DFT results

| compound | symmetry | case | functional | remark | result |
|---|---|---|---|---|---|
| hafnium zirconate | Pc | S<sub>O</sub>, on the O site with 2 Hf + 2 Zr neighbours at a mean 2.19 Å, net spin 0 μB at charge +4 and 1 μB at charge +3, in a metastable form at charge +3 | DD-r2SCAN | it has rearranged away from the named sites; one charge is never the lowest (negative U); an unsure charge correction; the host also self-traps holes; such values missed their lab check | vertical luminescence energy for valence-band hole capture, initial defect charge +3 0.31 eV; vertical optical ionization energy, hole to the valence band, initial charge state +4 5.37 eV |
| monoclinic hafnium(IV) oxide | - | V<sub>Hf</sub>-H<sub>i</sub>, net spin 1 μB at charge 0 and 0 μB at charge -1 | DD-r2SCAN | the host also self-traps holes; such values missed their lab check | vertical luminescence energy for valence-band hole capture, initial defect charge -1 0.66 eV; vertical optical ionization energy, hole to the valence band, initial charge state 0 3.81 eV |
| zinc-blende gallium monoarsenide | F-43m | Sn<sub>Ga</sub>-V<sub>Ga</sub>, net spin 1 μB at charge -1 and 0 μB at charge -2 | HISS | such values missed their lab check | vertical photoluminescence energy for electron capture at charge -1 0.66 eV; vertical photoionisation energy for electron release from charge state -2 1.25 eV; vertical luminescence energy for valence-band hole capture, initial defect charge -2 0.47 eV; vertical optical ionization energy, hole to the valence band, initial charge state -1 1.05 eV |
| beta-gallium sesquioxide | C2/m | Re<sub>Ga</sub>, on the Ga site with 6 O neighbours at a mean 2.00 Å, net spin 1 μB at charge +3 and 2 μB at charge +2 | DD-r2SCAN | the host also self-traps holes; such values missed their lab check | vertical luminescence energy for valence-band hole capture, initial defect charge +2 0.49 eV; vertical optical ionization energy, hole to the valence band, initial charge state +3 2.64 eV |
| alpha-quartz SiO2 | P3221 | S on O's site next to Sn on Si's site, net spin 0 μB at charge +2 and 1 μB at charge +1, in a metastable form at charge +1 | HSE06 | it has rearranged away from the named sites; one charge is never the lowest (negative U); such energies were too low in their lab check | vertical photoluminescence energy for electron capture at charge +2 3.84 eV; vertical photoionisation energy for electron release from charge state +1 7.36 eV; vertical luminescence energy for valence-band hole capture, initial defect charge +1 0.47 eV; vertical optical ionization energy, hole to the valence band, initial charge state +2 3.99 eV |
| 4H-carborundum | P6<sub>3</sub>mc | S<sub>C</sub>-C<sub>i</sub>, on the hexagonal site of C, net spin 1 μB at charge +1 and 0 μB at charge 0, in a metastable form at charge 0 | HSE06 | such energies were too low in their lab check | vertical photoluminescence energy for electron capture at charge +1 0.99 eV; vertical photoionisation energy for electron release from charge state 0 2.06 eV; vertical luminescence energy for valence-band hole capture, initial defect charge 0 1.08 eV; vertical optical ionization energy, hole to the valence band, initial charge state +1 2.15 eV |